{"compound": "Sc₂SiGeO₇", "space_group": "Imma", "method": "rigid-ion Morse (force field)", "remark": "doubtful: the cell and its end members may not have kept one structure", "energy relative to the composition-weighted average of Sc₂Si₂O₇ and Sc₂Ge₂O₇ in their Fd-3m forms [meV atom⁻¹]": -2.871}